Computed values

Formula, Symmetry, Case, Method, Computed band gap [eV], lab value
Zr2Br5Cl3, P1, +2.4% biaxial strain in the (010) plane, PBE+D2, 2.81, -
NbSTe, R3m, -, SCAN, 0.00, -
BaPbSn2O6, Amm2, under biaxial strain of +0.5% in the (001) plane, HSE06, 2.63, -
ordered GaSb0.5As0.5, P-4m2, under biaxial strain of -3% in the (100) plane, PBEsol+D3(BJ), 0.00, "unstrained GaSb0.5As0.5 (alloy, F-43m): band gap 0.81 eV"
cubic GaP, -, under biaxial strain of -2% in the (001) plane, GW (G₀W₀@PBE), 2.01, "unstrained GaP (zincblende, F-43m): band gap 2.25 eV (300 K)"
Ba3PbF8, Pm-3m, -, PBE0@PBE, 7.66, -
Ga5AlN5As, Cm, -, LDA, 0.00, -
SnSi2O6, C222, keeping the GeSi2O6 lattice, r2SCAN+SOC, 3.89, -
WTe2, -, 2D sheet, HSE06@PBE, 1.74, -
Pb2AlNbO6, P4/mmm, under biaxial strain of +2.4% in the (110) plane, PBE0@PBE, 3.19, -
MgP2SnS6, -, 2D sheet, GLLB-SC, 3.13, -
SbVSe4, P63/mmc, -, vdW-DF-C09, 0.00, -
tetragonal perovskite BaTiO3, -, under biaxial strain of -0.75% in the (001) plane, GW (G₀W₀@PBE), 3.39, "unstrained BaTiO3 (tetragonal, P4mm): band gap 3.26 eV (298 K)"
HfGeO4, I-4m2, -, PBEsol, 2.64, -
Sc2Mg, P63/mmc, keeping the Sc2Al lattice, PBEsol, 0.00, -
cristobalite-like BPO4, -, "-3% (001) biaxial strain, out-of-plane dimension fixed", PBE, 7.45, -